First-principles data

Formula; Case; Method; Remark; Result
crystalline W₃Nb/alumina, interfacial oxygen 7 nm⁻²; -; r2SCAN; a learned potential made the glass; "workfunction of the detached gate metal 5.064 eV; unrelaxed work of adhesion 1.463 J/m2"
Fm3̄m aluminum(111)/R3̄m bismuth selenide (0001) interface; -; r2SCAN+rVV10; -; "shortest nearest-neighbour distance across the interface 2.75 angstrom; potential step due to the interface dipole -0.65 eV"
Ta₃Au/hafnium oxide; -; r2SCAN; a learned potential made the glass; "workfunction of the detached gate metal 4.113 eV; unrelaxed work of adhesion 2.367 J/m2"
amorphous Y2O3 on Ga2AsP; -; r2SCAN with hybrid band edges; "a learned potential made the glass; this method failed its lab check"; "conduction band offset (Y₂O₃ relative to Ga₂AsP) 1.359 eV; valence band offset (Ga₂AsP relative to Y₂O₃) 2.289 eV"
Cc copper germanium sulfide (010)/Pn3̄m SiC₂N₄(110) heterointerface; -; r2SCAN+rVV10 with HSE06 band edges; -; "valence band offset (Cu₂GeS₃ relative to SiC₂N₄) 1.74 eV; conduction band offset (Cu₂GeS₃ relative to SiC₂N₄) -2.60 eV"
Fm3̄m niobium carbide (100)/P4̄m2 AlInP₂(112) [zincblende (110)] interface; -; r2SCAN+rVV10; -; "shortest nearest-neighbour distance across the interface 2.22 angstrom; potential step due to the interface dipole -1.05 eV"
Pmc21 AlGaN2(100) [wurtzite (11-20)] on I-42m Cu2ZnGeS4(001); -; r2SCAN+rVV10; -; "ideal work of separation 1.37 J/m2; shortest nearest-neighbour distance across the interface 1.93 angstrom; potential step due to the interface dipole 0.49 eV"
F4̄3m gallium nitride (100)/I4̄ zinc indium telluride (100) heterointerface; -; r2SCAN+rVV10 with HSE06 band edges; -; "valence band offset (GaN relative to ZnIn₂Te₄) -1.29 eV; conduction band offset (GaN relative to ZnIn₂Te₄) 0.27 eV"
Ga in place of Ge at the interface of TiGe2(010) on Ge(001); 1.24×10¹⁴ per cm²; HSE06; "the contact is strongly strained; an idealized interface; the same calculation in r2SCAN failed its lab check"; "ΔE_seg (bulk Ge → interface) -0.57 eV; dopant energy at the interface relative to that in bulk TiGe₂ -0.15 eV; ΔE for impurity transfer (bulk Ge → bulk TiGe₂) -0.42 eV"
Gd₃Si₅/aluminum arsenide (001); -; r2SCAN with HSE06 band edges; "this method failed a lab check: a barrier's change between two contacts on one III–V crystal; this method failed a lab check: a barrier's change between two nitrides or other such compounds on Si or Ge; 4f levels left out"; "φBn 0.32 eV; φBp 1.67 eV"
amorphous SiO2 on GaN; -; r2SCAN; a learned potential made the glass; "dielectric layer mass density 2.308 g/cc; electronic dielectric constant of the gate insulator 2.179"
P1̄ magnesium pyrovanadate (001) with a Fd3̄m PrPt₂(111) overlayer; -; r2SCAN+rVV10 with HSE06 band edges; "this method failed a lab check: a barrier's change between two metals on one substrate; 4f levels left out"; "φBn 0.40 eV; φBp 3.82 eV"
P6/mmm tantalum diboride (101̄1)/Ia3̄ indium oxide (110) interface; -; r2SCAN+rVV10; this method failed a lab check: work of separation; ideal work of separation 1.76 J/m2
calcium/6H-SiC(0001̄); -; r2SCAN; -; specific interface energy γi 0.92 J/m2
tantalum carbide/gallium nitride (101̄0); -; r2SCAN with HSE06 band edges; this method failed its lab check; "φBn 0.61 eV; φBp 2.54 eV"
Fm3̄m palladium(100)/Pm3̄m strontium titanate (100) interface; -; r2SCAN+rVV10; -; "shortest nearest-neighbour distance across the interface 2.15 angstrom; potential step due to the interface dipole 0.69 eV"